Simulation summary

Task: estimate the DD-PBE0 on HSE06 geometries result for the Al-N pair (AlHf–NO) in HfO₂ (Pca2₁) (charge -1, spin 1/2, on the O site with 3 Hf at a mean 2.10 Å, about C1 symmetry, nucleus: Hf with 6 O at 2.02 to 2.31 Å and 1 N at 2.22 Å, 2.22 Å from the atom with the most spin, mean of 2 alike) (remark: the electron may be partly the host's own; the isotropic part lacks core polarization).
Answer: isotropic component of the ¹⁷⁷Hf hyperfine tensor -19.4 MHz and dipolar ¹⁷⁷Hf hyperfine coupling constant T (A∥ = a_iso + 2T) 0.64 MHz

Q: What does r²SCAN+rVV10 give for one Ti atom on free-standing pristine monolayer h-BN, at 6% biaxial tension (where it lands, in a periodic sheet of 72 atoms)?
A: The highest occupied level relative to vacuum on the atom side is -3.41 eV and the lowest unoccupied level relative to vacuum on the atom side is -2.09 eV.

Q: What does PBE0-D3(BJ)//ωB97X-D3(BJ) give for an intermediate of the gas-phase ligand exchange Ir(Me-amd)(CO)2 + SiH3N(CH3)2 → Ir(N(CH3)2)(CO)2 + SiH3N(C(CH3)(NCH3))(CH3) (singlet, with both the old and the new bonds; Me-amd: N,N'-dimethylacetamidinate) (remark: not checked against measurements)?
A: The enthalpy relative to the separated reactants at 298 K is -9.3 kJ mol⁻¹.

Q: What does optB88-vdW//rev-vdW-DF2 give for RuH₂(PF₃)₂* → RuH₂(PF₃)* + PF₃* on Al/Ru-terminated RuAl(110) (remark: the same calculation in rev-vdW-DF2 missed its lab check; a bond is so stretched that an adsorbate may be little more than its pieces; a ligand is bound by another atom than usual)?
A: The transition-state energy relative to the adsorbed reactant is 0.04 eV.

Task: estimate the r²SCAN result for perfect 60° dislocation with an interstitial V at its core, in Si (Fd3̄m) (Burgers vector 1/2⟨110⟩, line along ⟨110⟩, glide plane (111), core structure: glide set, with a 5/7 ring and its core atoms paired along the line, one defect per 15.4 Å of line) (remark: this method missed its lab check).
Answer: Eb to the dislocation (q = +2, Eb > 0 attractive) 0.34 eV

Task: estimate the PBEsol on HSE06 geometries result for the Ge-Zr pair (GeSi–ZrSi) in quartz (SiO₂) (P3₂21) (charge -1, spin 1/2, about C1 symmetry, nucleus: Zr with 5 O at 1.92 to 2.57 Å, part of the defect, 3.15 Å from the atom with the most spin) (remark: a lower, rearranged state exists; the isotropic part lacks core polarization).
Answer: ⁹¹Zr dipolar hyperfine term T (A∥ = a_iso + 2T) -0.37 MHz

Task: estimate the HSE06 result for the La-N pair (LaZr–NO) in baddeleyite (ZrO₂) (charge +3, spin 1/2, on the O site with 3 Zr at a mean 2.09 Å, about C1 symmetry, nucleus: Zr with 7 O at 2.02 to 2.30 Å and 1 N at 2.58 Å, 2.58 Å from the atom with the most spin) (remark: the isotropic part is numerically unsure by about 3 MHz; the isotropic part lacks core polarization).
Answer: a_iso(⁹¹Zr) -11.3 MHz

Q: What does HISS give for Os incorporated on the Mg sublattice (OsMg) in B1 MgO (total spin moment of 2 μB in the +2 charge state and 1 μB in the +1 charge state) (remark: the carrier changes its orbital on the way; such barriers missed their lab check, and real ones can be far lower)?
A: The activation barrier for capture of an electron at charge +2, Marcus model is 2.48 eV and the Marcus activation energy for hole capture by the defect in charge state +1 is 0.65 eV.

Task: estimate the PBEsol on HSE06 geometries result for a Fe interstitial (Feᵢ) in cubic GaAs (charge +2, spin 2, about C3v symmetry, nucleus: Ga with 4 As at 2.43 to 2.55 Å, 5.02 Å from the atom with the most spin, mean of 3 alike).
Answer: Voronoi atomic spin population ρ 0.021 electrons

Q: What does r²SCAN give for an O atom (bonded to 3 In and 1 Zn; 3.62 Å from the defect) at an O vacancy holding two H (charge 0; as two H on metals; the missing O was bonded to 2 Ga and 1 Zn; nearest metals Ga at 1.6 Å, Ga at 2.1 Å, Zn at 2.1 Å, Ga at 3.2 Å and In at 3.5 Å) in non-crystalline In–Ga–Zn oxide with [In]:[Ga]:[Zn] = 10:1:1 (remark: such values missed their lab check; a learned potential made the glass; includes a lasting rearrangement of the glass)?
A: The ¹⁷O quadrupole coupling constant (C_Q) is 1.42 MHz and the ηQ is 0.78.

Q: What does r²SCAN give for an extra silver atom in fluorosilicate glass (SiOF) with F content of 7% (q = -1, ensemble mean over amorphous models, lowest-energy site in each) (remark: this method missed its lab check; the glass is a bond-switching model)?
A: The NN distance around Ag is 2.54 Å.

Q: What does rev-vdW-DF2 on r²SCAN+rVV10 geometries give for one Ar atom in TiSi₂O₆ with an amorphous structure (at one cell's bottleneck, in a ring of 2 Ti, 4 Si and 6 O atoms, centred 2.19 Å from the nearest atom of the undisturbed glass, closest contact Ar to O 2.67 Å) (remark: not checked against measurements; a learned potential made the glass; bonds of the glass change)?
A: The gas permeation barrier, taken as the maximum insertion energy along the easiest path through the glass with respect to the free gas is 1.19 eV and the diffusion barrier (highest point on the lowest-barrier path through the glass, relative to the lowest-energy site) is 1.39 eV.

Q: What does r²SCAN give for an O atom (bonded to 1 In, 1 Ga and 1 Zn; 2.83 Å from the defect) (the higher in shift of 2 such) at an O vacancy holding two H (charge 0; as two H on metals; the missing O was bonded to 3 In and 1 Ga; nearest metals Ga at 1.9 Å, In at 2.3 Å, In at 2.4 Å, In at 2.8 Å and Zn at 3.3 Å) in low-density non-crystalline InGaZnO₄ (mass density 5.53 g/cm³) (remark: not checked against measurements; a learned potential made the glass; includes a lasting rearrangement of the glass; with the core hole its sign may differ)?
A: The O 1s binding energy shift without final-state effects, relative to the O average in the defect-free film is 0.18 eV and the O 1s binding energy shift in the initial-state approximation, relative to the same atom without the defect is -0.01 eV.

Q: What does HSE06 on r²SCAN geometries give for an In atom (bonded to 6 O; 3.37 Å from the defect) at interstitial H (charge +1; as a hydroxyl; nearest metals Ga at 2.4 Å, Ga at 2.5 Å, Zn at 2.8 Å, In at 3.4 Å and Zn at 3.5 Å) in non-crystalline In–Ga–Zn oxide with [In]:[Ga]:[Zn] = 1:3:6 (remark: such values missed their lab check, which had only other elements; a learned potential made the glass)?
A: The ¹¹⁵In nuclear quadrupole coupling constant (C_Q) is 113 MHz.

Q: What does PBEsol ΔSCF on r²SCAN+rVV10 geometries give for an N atom (in C6H18N3Zr; bonded to 2 C and Zr, and to Ga of the surface) of the adsorbed product of the step O-H* + Zr(NMe2)4 → O-Zr(NMe2)3* + HNMe2 on hydroxylated (010) surface of β-Ga₂O₃ with OH densities of 5.8 nm⁻² (terminal) and 5.8 nm⁻² (bridging) (coverage 0.73 × 10¹⁴ cm⁻²) (remark: its lab check passed, but had no case like this; the product may have lower forms)?
A: The N 1s core ionization energy (relative to the vacuum level of the surface with no adsorbate, calibrated using one experimental peak) is 402.79 eV.

Q: What does r²SCAN+rVV10 give for a bilayer of BiTeBr (Te-Bi-Br from the bottom) sliding from AbC AbC to AbC BcA stacking (stacking notation starts at the bottom, capitals mark anions)?
A: The lattice const. (fixed to the 1L value) is 4.276 Å.

Task: estimate the LC-ωPBE-D3(BJ)/SMD//B3LYP-D4 with no outer waters result for the aqueous conversion of [VO2(C2H4O2)2(H2O)2]⁺ (distorted octahedral, singlet, ligand bound by 2 carboxyl O, protonated at carboxyl O ×2) to [VO(C2H3O2)2(H2O)2]⁺ (pentagonal bipyramidal, singlet, ligand bound by 4 carboxyl O) (balanced by liquid water; ligand, in any protonation state: acetate) (remark: not checked against measurements).
Answer: change in standard Gibbs free energy at 25 °C 6.8 kJ mol⁻¹

Task: estimate the LAK on r²SCAN geometries result for an O atom (bonded to 2 In and 1 Ga; 3.12 Å from the defect) at interstitial H (charge -1; as H on metal; nearest metals In at 1.9 Å, In at 2.3 Å, Ga at 3.0 Å, Ga at 3.1 Å and In at 3.2 Å) in amorphous In-Ga mixed oxide with a molar In-to-Ga ratio of 2:1 (remark: such values missed their lab check; a learned potential made the glass; usually not the lowest form at this charge).
Answer: ¹⁷O quadrupole coupling constant (C_Q) 4.56 MHz

Q: What does HSE06 give for an In atom (bonded to 4 O at 2.03 to 2.11 Å and 1 F at 2.28 Å; bonded to the added F; 1.3 Å into the amorphous InGaZnO4 from the interface) at an O vacancy with added H and F (charge +2; 0.1 Å into the amorphous Al2O3 from the interface) in a stack of Al₂O₃ on InGaZnO₄ (both amorphous) (remark: one small model of the interface; includes a wider rearrangement of the stack)?
A: The ground-state intrinsic atomic orbital (IAO) charge on the indium atom is 1.27 e.

Task: estimate the r²SCAN result for K incorporated on the Nb sublattice (KNb) in NbSi₂ (P6₂22) (remark: not checked against measurements).
Answer: defect formation energy of dissolved K, chemical potentials fixed by bulk K and bulk Nb 7.41 eV

Task: estimate the HSE06 on r²SCAN geometries result for a Zn atom (bonded to 4 O; 3.14 Å from the defect) at an O vacancy (charge 0; the missing O was bonded to 4 Zn; nearest metals Zn at 1.4 Å, Zn at 1.4 Å, Zn at 1.7 Å, Zn at 3.1 Å and Zn at 3.4 Å) in amorphous Ga-Zn mixed oxide with a molar Ga-to-Zn ratio of 1:2 (remark: such values missed their lab check; a learned potential made the glass).
Answer: ⁶⁷Zn quadrupolar coupling constant C_Q 33.0 MHz

Task: estimate the PBEsol at r²SCAN's lattice result for the C-Si pair (CP–SiIn) in zinc-blende InP (defect charge 0, point group C3v) (remark: further local modes may be missing).
Answer: d(Si–C) at the defect (64-atom host supercell, 1 k-point) 1.903 Å

Task: estimate the PBEsol ΔSCF on r²SCAN+rVV10 geometries result for a C atom (in C12H33N4Zr; bonded to 3 H and N; C-N 1.45 Å) of reacted Zr(NEtMe)4 (turned into C12H33N4Zr (with H from the slab, on O)) on (0001) face of beta-Si₃N₄ bearing 6.0 OH and 6.0 NH species per square nanometre (coverage 0.67 × 10¹⁴ cm⁻²) (remark: not checked against measurements; the surface is metastable, as it has a lower form; other products may be lower).
Answer: C 1s chemical shift relative to C bonded to 3 H and N in gaseous tetrakis(ethylmethylamido)zirconium, averaged over 4 such atoms -0.24 eV

Task: estimate the BEEF-vdW on rev-vdW-DF2 geometries result for an ordered monolayer of the phosphonic acid C6H6F9O3P (R-PO(OH)2 → RPO3H* + ½ H2, R = 1H,1H,2H,2H-perfluorohexyl) on bare Ru(0001) surface (2.27 molecules/nm², 1 per cell) (remark: this kind of calculation missed its lab check; such changes were mostly too negative).
Answer: work function change upon coating -1.55 eV

Task: estimate the rev-vdW-DF2 on r²SCAN+rVV10 geometries result for single Pb atom on Se-deficient freestanding monolayer 1T-PtSe₂, with a closest pair of Se atoms removed from the top and bottom surfaces (remark: not checked against measurements; leaving the opening costs more).
Answer: energy barrier for passing through the monolayer from the landing site 1.34 eV

Q: What does DD-PBE0 on HSE06 geometries give for Fe incorporated on the Al sublattice (FeAl) in wurtzite AlN (P6₃mc) (charge -1, spin 2, about Cs symmetry, nucleus: Al with 4 N at 1.86 to 1.90 Å, 3.05 Å from the atom with the most spin) (remark: the isotropic part lacks core polarization)?
A: The ²⁷Al Fermi contact coupling A_iso is 3.16 MHz and the ²⁷Al anisotropic hyperfine constant b (A∥ = a + 2b) is 0.70 MHz.

Task: estimate the RPBE//r²SCAN+rVV10 result for a neutral Mg atom on Al's site in clean AlAs(110) (1.36 nm² cell) (remark: r2SCAN+rVV10 missed its lab check; may include the trapping of the dopant's carrier).
Answer: E(top layer) − E(layer 6) -0.38 eV, 6th-to-2nd-layer segregation energy, negative when segregation is favoured 0.04 eV, total-energy difference E_3rd layer − E_6th layer -0.01 eV and segregation energy from the sixth to the fourth atomic layer, negative if favourable 0.00 eV

Q: What does RPBE on r²SCAN geometries give for Ge diffusion via vacancies in TiC (Fm3̄m) (occupying the C lattice site, associated with a missing C atom) (remark: the same calculation in r2SCAN missed its lab check)?
A: The activation energy of diffusion at a fixed vacancy concentration is 2.24 eV.

Task: estimate the LAK on r²SCAN geometries result for an In atom (bonded to 6 O; to 5 O without the defect; 3.84 Å from the defect) at an O vacancy holding one H (charge +1; as H on metal; the missing O was bonded to 1 In and 2 Ga; nearest metals Ga at 1.7 Å, Ga at 2.1 Å, In at 2.5 Å, Ga at 3.0 Å and Zn at 3.6 Å) in non-crystalline In–Ga–Zn oxide with [In]:[Ga]:[Zn] = 3:2:1 (remark: such values missed their lab check, which had only other elements; a learned potential made the glass).
Answer: ¹¹⁵In nuclear quadrupole coupling constant (C_Q) -132 MHz

Task: estimate the r²SCAN+rVV10 result for a shorted capacitor of wurtzite Zn0.67Mg0.33O (0001) between Al-ended RuAl(001) electrodes (8 cation planes thick, ordered alloy with zigzag chains of the rarer cation, CsCl-type RuAl strained to fit the film, abrupt single-domain model) (remark: not checked against measurements).
Answer: mean cation–anion relative polar displacement along the plane normal in the bulk 0.61 Å

Task: estimate the HSE06 on r²SCAN+rVV10 geometries result for barium-doped ZrO₂, monoclinic P21/c polymorph, 6.25% cation-site substitution, 3.12% of O sites vacant as compensation (coherent with the (111) plane of the polar phase at +2% biaxial strain, in its own most stable orientation, one SQS supercell (Zr₃₀Ba₂O₆₂)) (remark: not checked against measurements; the polar phase is strongly distorted).
Answer: highest occupied energy level vs. that of the ferroelectric Pca2_1 film, aligned on the anions -0.22 eV and CBO with respect to the polar Pca21 film, aligned at the anions -0.10 eV

Task: estimate the r²SCAN+rVV10 result for a free-standing (001) slab of monoclinic (P21/c) HfO₂ with 6 cation layers ((2×1) slab cell, clean, 1 La-for-Hf and 1 F-for-O substitutions per 53 Å² surface unit cell, dopants at the slab centre) (remark: not checked against measurements).
Answer: average ECN of La 6.8, mean lanthanum bond length ⟨d⟩ 2.346 Å, avg. La partial charge (Bader) 2.17 e, mean number of cations bound to F 3, mean fluorine bond length ⟨d⟩ 2.220 Å and avg. F partial charge (Bader) -0.79 e